Simulation summary

According to DD-r²SCAN, an As-for-O substitution (As_O) in monoclinic hafnium oxide [No. 14] (on the O site with 3 Hf neighbours at a mean 2.08 Å, net spin 0 μB at charge +1 and 1 μB at charge 0) (remark: it has rearranged away from the named sites; one charge is never the lowest (negative U)) has a donor level (0/+) above Ev of 3.97 eV and a donor level (0/+) below Ec of 2.61 eV.
At the r²SCAN+rVV10 with HSE06 band edges level, a Na-for-Mo substitution (Na_Mo) in 3R-molybdenum disulfide shows an acceptor level (-/0) above Ev of 0.23 eV, an acceptor level (-/0) below Ec of 1.19 eV, a double acceptor level (2-/-) above Ev of 0.86 eV and a double acceptor level (2-/-) below Ec of 0.56 eV.
According to HSE06, a Mg-for-Te substitution (Mg_Te) in alpha-tellurium dioxide (remark: the host's gap may be too narrow) has a transition level (2-/0) above Ev of 1.09 eV and a transition level (2-/0) below Ec of 3.11 eV.
According to DD-RSH-CAM, interstitial Zn in ceria (CeO2) [Fm-3m] (remark: r2SCAN misplaces the host's 4f levels; a lower state may be missing; this method missed its lab check) has a double donor level (+/2+) above Ev of 3.51 eV and a double donor level (+/2+) below Ec of 1.62 eV.